Within HSEsol, a neutral Ti vacancy in Ba2TiFeO6 (Fm-3m) (40-atom cell) is found to have a net spin magnetization integrated over the cell of 12.43 μ_B and a largest atomic spin magnetic moment of 3.016 μ_B. Within HSE03, the (100) face of Li$_2$BaAs$_2$ (I4/mmm, No. 139) (9.0 Å film) is found to have a theoretical energy band gap of 0.63 eV.